cubic Sc3CrN in Pm-3m
functional: DFT (LDA)
remark: not the ground state
density of states within about 0.2 eV of the Fermi level: 1.375 states/eV per atom
spin polarisation near the Fermi level: 0.79 %
largest spin moment on one atom: 3.622 μB

monoclinic strontium superoxide in P2/m, in the unit cell of CaO4
functional: r2SCAN+D3(BJ)
density of states within about 0.2 eV of the Fermi level: 0.914 states/eV per atom

orthorhombic PdNiCuSn in Pmmm, +3.6% [001]/[010] shear strain
functional: DFT-PBEsol
density of states within about 0.2 eV of the Fermi level: 0.436 states/eV per atom
mean Fermi velocity: 5.820 10⁵ m/s
energy relative to the unstrained cell: 3.250 meV/atom
shear stress: 2.225 GPa

rhombohedral CrB3 in R-3m, in the unit cell of VB3
functional: DFT-PBEsol
density of states within about 0.2 eV of the Fermi level: 0.391 states/eV per atom